When Si-terminated hexagonal MoSi₂(101̄1) with one Mo atom 4.6 Å below the surface replaced by Zr is calculated with r2SCAN+rVV10 on rescaled rev-vdW-DF2 geometries (remark: the same calculation in rev-vdW-DF2 missed its lab check on pure metals), the substitution energy (Zr taken from solid Zr, Mo returned to solid Mo) is 0.30 eV. We ran rev-vdW-DF2 on the Ir_Si defect 3.1 Å beneath the Ni-terminated (100) surface of δ-Ni₂Si (crystal axes b, a, c in order of increasing length) (remark: this method missed its lab check on pure metals; the clean slab may be magnetic; a whole plane shifted sideways, so it may depend on the slab's size) and found that its substitution energy (Ir taken from solid Ir, Si returned to solid Si) is 2.65 eV. We ran rev-vdW-DF2 on Hf in place of one Ni atom 2.0 Å below the ferromagnetic Ni(111) surface (remark: this method missed its lab check on pure metals) and found that its substitution energy (Hf taken from solid Hf, Ni returned to ferromagnetic solid Ni) is -1.54 eV and its segregation energy (from the like site 4.0 Å deep, negative if this site is favored) is -0.33 eV. When one titanium atom incorporated on the silicon sublattice in the outermost plane of the silicon-terminated (021) face of ZrSi₂ (unit-cell axes c < a < b) is calculated with rev-vdW-DF2 (remark: this method missed its lab check on pure metals; magnetic, but relaxed without spin), the substitution energy (Ti taken from solid Ti, Si returned to solid Si) is 1.55 eV and the segregation energy (from the like site 5.6 Å deep, negative if this site is favored) is 0.43 eV.